Simulation summary

We ran r2SCAN on monoclinic Cd3Hg5Te8 in Cm, #8 and found that its cell parameter a is 30.43 Å, its lattice parameter b is 4.647 Å and its unit-cell parameter c is 8.048 Å.
Measurements on CeCu2Si2 (I4/mmm) find a = 4.1, c = 9.94 Å (ThCr2Si2 type). When tetragonal CeCu2Si2 in I4/mmm, #139 is calculated with r2SCAN, the cell parameter a is 4.067 Å, the unit-cell parameter c is 9.750 Å, the ρ_calc is 6.660 g/cm^3, the mean distance to the closest neighbouring atom is 2.523 Å and the shortest interatomic distance d_min is 2.364 Å.
When N substituting for O in Ba2MgUO6 in Fm-3m (1 in 18) is calculated with PBEsol, the cell parameter a is 8.343 Å, the mean dopant–neighbour distance over the 2 closest atoms is 2.101 Å and the relative change in mean atomic volume is 0.138 %.
We ran HSE06+D3 on In5GaSe6 in Cm and found that its cell parameter a is 20.71 Å, its lattice parameter b is 3.978 Å, its unit-cell parameter c is 8.834 Å, its ρ_calc is 5.287 g/cm^3, its mean distance to the closest neighbouring atom is 2.591 Å and its lattice angle β of the conventional cell is 105.3 degrees.
When monoclinic ScGeSbTe4 in Cm, #8 is calculated with r2SCAN, the cell parameter a is 13.76 Å, the lattice parameter b is 5.989 Å and the unit-cell parameter c is 12.11 Å.
We ran r2SCAN on Cu substituting for Ni (9-fold site) in Mg3TiNi4 in P4/mmm (1 in 16) and found that its cell parameter a is 2.990 Å, its unit-cell parameter c is 12.38 Å, its mean dopant–neighbour distance over the 9 closest atoms is 2.655 Å and its relative change in mean atomic volume is 0.493 %.
We ran r2SCAN on orthorhombic BeGePAs in I2_12_12_1, #24 and found that its cell parameter a is 5.284 Å, its lattice parameter b is 5.298 Å and its unit-cell parameter c is 10.63 Å.
When monoclinic Ga2SSeTe in Cc, #9 is calculated with r2SCAN, the cell parameter a is 11.81 Å, the lattice parameter b is 6.962 Å and the unit-cell parameter c is 7.678 Å.
We ran r2SCAN on silver on the nickel site in cubic AuNiBi in F-43m, #216 (1 in 8) and found that its cell parameter a is 6.246 Å, its mean dopant–neighbour distance over the 8 closest atoms is 2.845 Å and its relative change in mean atomic volume is 2.566 %.
When aluminum on the tin site (next to 3 Si and 1 Sn) in trigonal Sn3Si5 in P3m1, #156 (16.7% Al) is calculated with r2SCAN, the cell parameter a is 4.034 Å, the unit-cell parameter c is 13.86 Å, the mean dopant–neighbour distance over the 4 closest atoms is 2.504 Å and the relative change in mean atomic volume is -2.600 %.
We ran r2SCAN on tetragonal HgZnSn2Sb4 in I-4, #82 and found that its cell parameter a is 6.443 Å and its unit-cell parameter c is 12.81 Å.
We ran rVV10 on triclinic InGa7Te2Se6 in P1, #1 and found that its cell parameter a is 3.959 Å, its lattice parameter b is 6.847 Å and its unit-cell parameter c is 16.99 Å.
When trigonal Pd2AuSe3 in P-3m1, #164 is calculated with r2SCAN, the cell parameter a is 7.407 Å and the unit-cell parameter c is 5.049 Å.
When rhombohedral Nb3Mo4 in R3m, #160 is calculated with r2SCAN, the cell parameter a is 4.529 Å and the unit-cell parameter c is 19.54 Å.
When IrNi3Si4 in R3 is calculated with r2SCAN, the cell parameter a is 6.425 Å and the unit-cell parameter c is 7.854 Å.
We ran r2SCAN on orthorhombic BaHg2 in Imma, #74 and found that its cell parameter a is 5.187 Å, its lattice parameter b is 8.123 Å and its unit-cell parameter c is 8.968 Å.
We ran r2SCAN+D3(BJ) on tellurium on the iodine site in trigonal ZrVI6 in P-31m, #162 (1 in 18) (remark: not the ground state) and found that its cell parameter a is 7.204 Å, its unit-cell parameter c is 6.737 Å, its mean dopant–neighbour distance over the 2 closest atoms is 2.726 Å and its relative change in mean atomic volume is -0.786 %.
When bromine on the sulfur site (site 1 of 8) in trigonal Hf2ZrNbS8 in P3m1, #156 (1 in 32) is calculated with r2SCAN+D3(BJ), the cell parameter a is 3.577 Å, the unit-cell parameter c is 23.55 Å, the mean dopant–neighbour distance over the 3 closest atoms is 2.756 Å and the relative change in mean atomic volume is 0.311 %.
We ran r2SCAN on ruthenium on the yttrium site in cubic YB6 in Pm-3m, #221 (1 in 8) and found that its cell parameter a is 4.099 Å and its relative change in mean atomic volume is 0.705 %.
We ran r2SCAN+rVV10 on iridium on the sulfur site in 2H-GaS (1 in 16) and found that its cell parameter a is 3.613 Å, its unit-cell parameter c is 14.56 Å, its mean dopant–neighbour distance over the 3 closest atoms is 2.380 Å and its relative change in mean atomic volume is -4.383 %.
When SrGe2 in R-3m is calculated with r2SCAN, the cell parameter a is 4.108 Å and the unit-cell parameter c is 32.01 Å.
When arsenic on the silicon site in tetragonal Zr2Si2TeSe in P4mm, #99 (1 in 8) is calculated with r2SCAN, the cell parameter a is 3.635 Å, the unit-cell parameter c is 9.712 Å, the mean dopant–neighbour distance over the 8 closest atoms is 2.723 Å and the relative change in mean atomic volume is 2.318 %.
When orthorhombic NbReS2Te2 in Imm2, #44 is calculated with PBEsol, the cell parameter a is 6.983 Å, the lattice parameter b is 7.440 Å, the unit-cell parameter c is 10.28 Å, the ρ_calc is 7.444 g/cm^3, the mean distance to the closest neighbouring atom is 2.493 Å and the shortest interatomic distance d_min is 2.351 Å.
We ran r2SCAN+D3(BJ) on Zn substituting for As (site 3 of 4) in AsS2 in P21 (1 in 8) and found that its cell parameter a is 7.097 Å, its lattice parameter b is 10.16 Å, its unit-cell parameter c is 7.870 Å, its mean dopant–neighbour distance over the 3 closest atoms is 2.330 Å and its relative change in mean atomic volume is 0.535 %.
We ran r2SCAN on Sn substituting for Si (site 13 of 13) in Ge2Si13C in Cm (1 in 39) and found that its cell parameter a is 16.51 Å, its lattice parameter b is 3.789 Å, its unit-cell parameter c is 12.57 Å, its mean dopant–neighbour distance over the 4 closest atoms is 2.548 Å and its relative change in mean atomic volume is 1.209 %.
We ran PBEsol on aluminum on the arsenic site in hexagonal CeNiAs in P-6m2, #187 (1 in 8) and found that its cell parameter a is 4.085 Å, its unit-cell parameter c is 3.845 Å, its mean dopant–neighbour distance over the 3 closest atoms is 2.363 Å and its relative change in mean atomic volume is 0.435 %.
We ran r2SCAN on InGa3As4 in Pm and found that its cell parameter a is 6.717 Å, its lattice parameter b is 4.064 Å and its unit-cell parameter c is 7.071 Å.
When Hf2PS2 in C2/m is calculated with r2SCAN+D3(BJ), the cell parameter a is 6.279 Å, the lattice parameter b is 3.626 Å, the unit-cell parameter c is 9.116 Å, the ρ_calc is 7.433 g/cm^3, the mean distance to the closest neighbouring atom is 2.545 Å and the S–neighbour distance averaged over the 3 closest atoms is 2.531 Å.
When Ti substituting for As (3-fold site) in As2Se3 in C2/m (1 in 12) is calculated with r2SCAN+rVV10, the cell parameter a is 13.63 Å, the lattice parameter b is 3.735 Å, the unit-cell parameter c is 9.568 Å, the mean dopant–neighbour distance over the 3 closest atoms is 2.521 Å and the relative change in mean atomic volume is 0.337 %.
We ran r2SCAN+rVV10 on Bi substituting for Se (site 3 of 3) in W3MoSe3Te5 in Cm (1 in 6) and found that its cell parameter a is 28.85 Å, its lattice parameter b is 3.463 Å, its unit-cell parameter c is 5.958 Å, its mean dopant–neighbour distance over the 3 closest atoms is 2.870 Å and its relative change in mean atomic volume is 1.290 %.
We ran HSE06 on cobalt on the calcium site in cubic CaSiO3 perovskite (25% Co) (remark: doubtful: the cell's symmetry or starting geometry may have kept it from a lower structure) and found that its cell parameter a is 3.550 Å, its mean dopant–neighbour distance over the 12 closest atoms is 2.498 Å and its relative change in mean atomic volume is -1.467 %.
When monoclinic In6AlSb7 in Cm, #8 is calculated with r2SCAN, the cell parameter a is 7.960 Å, the lattice parameter b is 4.596 Å and the unit-cell parameter c is 26.41 Å.